Simulation summary

r²SCAN+U predicts that BiCoVO$_{5}$ (#2) has a band gap pressure coefficient of -43.0 meV/GPa, a calculated band gap volume deformation potential of 2.53 eV, a calculated hydrostatic deformation potential of the lowest direct gap (dE/d ln V) of 2.57 eV, a logarithmic derivative of the magnetic moment with respect to volume of 0.01 and a K of 58.8 GPa. r2SCAN meta-GGA gives GaHfS (#129) a density of states at the Fermi level with spin-orbit coupling of 0.36 per eV per atom. r2SCAN meta-GGA predicts that Ti$_{3}$Al$_{4}$C$_{6}$ (#166) (remark: metallic, and in good metals electrons carry most of the heat) has a B/G ratio of 1.51, a longitudinal wave velocity of 10.1 km/s, a transverse elastic wave velocity v$_{t}$ of 5.99 km/s, a mean sound speed of 6.64 km/s, a Debye temperature T$_{D}$ of 894 K and a lower limit of lattice thermal conductivity of 2.5 W/mK. r²SCAN+rVV10 predicts that K$_{3}$Ag$_{2}$PbCl$_{9}$ (#164) has a density of states at the Fermi level with spin-orbit coupling of 0.33 per eV per atom. r²SCAN+rVV10 gives LaZrSb (P4/nmm) a logarithmic derivative of the magnetic moment with respect to volume of 0.72 and a K of 76.0 GPa. r2SCAN meta-GGA predicts that Ba3ScZr2O9 (P-3m1) has a mean Bader charge on barium atoms of 1.58 e, a mean Bader charge on scandium atoms of 2.10 e, a mean Bader charge on zirconium atoms of 2.63 e and a mean Bader charge on oxygen atoms of -1.35 e. r²SCAN+rVV10 shifted to the HSE06 gap gives Ba$_{2}$MnTe$_{2}$F$_{2}$ (#115) a long-wavelength refractive index of 2.25, a high-frequency dielectric constant of 5.05, a 589 nm refractive index of 2.40, a long-wavelength birefringence of 0.110, an optical anisotropy Δn (589 nm) of 0.169 and an Abbe no. of 9.3. r²SCAN+rVV10 gives C16H12N3O4Re (P-1) an energy above the convex hull of 202 meV per atom, an energy of cohesion of 5.38 eV/atom, a density ρ of 2.15 g/cm^3 and a ΔE$_{f}$ with SOC of -0.235 eV/atom.